DFT results

indium(I) sulfide in P-3m1, #164 by phonons alone in r²SCAN, at 300 K -> electron λ_mfp (300 K, r2SCAN) 4.0 nm
As4Na4Sr2Ti in Cc, #9 by r²SCAN with the gap of HSE06, with independent particles -> max. principal optical refractive index extrapolated to zero photon energy 2.65, single-oscillator energy E0 3.8 eV